DFT results

| crystal | space group | functional | remark | result |
|---|---|---|---|---|
| ordered HgGeAs1.5P0.5 | C2, no. 5 | r²SCAN + SOC | The undoped crystal's own electrons and holes change the coefficient by 10 μV/K or more up to 10¹⁹ per cm³ at 300 K, up to 10¹⁹ at 600 K and up to 10²⁰ at 900 K, and the second set's often at heavier doping and lower temperature too. Those values, of which some even have their sign reversed, hang on the gap, and on giving electrons and holes the same relaxation time. r2SCAN usually makes a gap too narrow. HSE06 gives these bands a gap of 0.04 eV | electrical conductivity divided by relaxation time (undoped, third-best conducting axis, 300 K) 0.36 ×10¹⁸ per Ω m s; electrical conductivity divided by relaxation time (undoped, third-best conducting axis, 600 K) 1.3 ×10¹⁸ per Ω m s; electrical conductivity divided by relaxation time (undoped, third-best conducting axis, 900 K) 2.7 ×10¹⁸ per Ω m s |
| ordered ZnSn0.5Ge0.5P2 | I-4, no. 82 | HSE06 + SOC | - | intrinsic a-axis conductivity per unit relaxation time (σa/τ) at T = 900 K 0.00011 ×10¹⁸ per Ω m s; σcc/τ at zero doping and T = 900 K 0.00010 ×10¹⁸ per Ω m s |